According to DFT (LDA), CoNi2Sn8 [P-1, triclinic] has a density of states within about 0.4 eV of the Fermi level of 0.464 states/eV per atom. According to DFT-r2SCAN, VMoB2 [Pm, monoclinic] has a density of states within about 0.4 eV of the Fermi level of 0.432 states/eV per atom. According to DFT-r2SCAN, Sn5Ge10Pb [P3m1, trigonal] (biaxially strained by +2% in the (0001) plane) has a density of states within about 0.4 eV of the Fermi level of 0.100 states/eV per atom and a mean in-plane stress, positive in tension of 2.213 GPa. According to DFT-r2SCAN, La6Sn3O2 [I4/mmm, tetragonal] has a density of states within about 0.4 eV of the Fermi level of 0.498 states/eV per atom. At the DFT (LDA) level, MoSn3S7Te [P3m1] shows a density of states within about 0.4 eV of the Fermi level of 0.407 states/eV per atom. According to DFT-r2SCAN, Mo4CrW5Co2 [C2/m, monoclinic] has a density of states within about 0.4 eV of the Fermi level of 1.171 states/eV per atom, a shear modulus (Hill average) of 86.38 GPa, a Young's modulus (Hill average) of 234.6 GPa, a Poisson's ratio (Hill average) of 0.358, a longitudinal speed of sound in a polycrystal of 5.342 km/s and a transverse speed of sound in a polycrystal of 2.513 km/s. According to r²SCAN+D3(BJ), AgC2S2O6F6 [P-1, triclinic] has a density of states within about 0.4 eV of the Fermi level of 0.136 states/eV per atom. At the DFT-PBEsol level, Y5ScNi2Zn4 [C2/m, monoclinic] (+3% biaxial (001) strain at constant perpendicular cell length) shows a density of states within about 0.4 eV of the Fermi level of 0.748 states/eV per atom, an energy relative to the unstrained cell of 18.53 meV/atom and a mean in-plane stress, positive in tension of 4.623 GPa.